First-principles data

We ran DFT (r2SCAN) on the neutral C vacancy (V_C) (site 8 of 8) in Ta3Si5C8 in Pm (32-atom cell) and found that its electronic density of states near the Fermi level (within about 0.4 eV) is 0.339 states/eV per atom. When Al on the Ge site (Al_Ge) (site 6 of 8) in Sn5Ge8Si in Imm2 (1 in 16) is calculated with SG4, the electronic density of states near the Fermi level (within about 0.4 eV) is 0.141 states/eV per atom. When neutral antisite Pd on the Ge sublattice (Pd_Ge) (next to 6 Nb and 3 Pd) in NbPdGe in P-62m (27-atom cell) is calculated with hybrid DFT (HSE06), the electronic density of states near the Fermi level (within about 0.4 eV) is 0.495 states/eV per atom. When Zn on the Al site (Zn_Al) (next to 4 Al, 2 Ir and 6 Pt) in IrPt2Al3 in Fmmm (1 in 12) is calculated with DFT (r2SCAN), the electronic density of states near the Fermi level (within about 0.4 eV) is 0.215 states/eV per atom. When LaZnHfAs3 in P21/m is calculated with r2SCAN+rVV10, the electronic density of states near the Fermi level (within about 0.4 eV) is 0.114 states/eV per atom. When Pd3NiSi2Ge2 in Pm is calculated with DFT-PBEsol, the electronic density of states near the Fermi level (within about 0.4 eV) is 0.296 states/eV per atom and the formation energy referenced to the Pm phases of Pd3NiGe4 and Pd3NiSi4 is 11.48 meV per atom. When Sb on the Ti site (Sb_Ti) (site 3 of 3) in Ti5Al2C3 in R-3m (1 in 20) is calculated with r2SCAN+SOC, the electronic density of states near the Fermi level (within about 0.4 eV) is 0.351 states/eV per atom. We ran SOGGA11 on S on the N site (S_N) (site 3 of 3) in Ti4VC2N3 in R3m (1 in 12) and found that its electronic density of states near the Fermi level (within about 0.4 eV) is 0.395 states/eV per atom.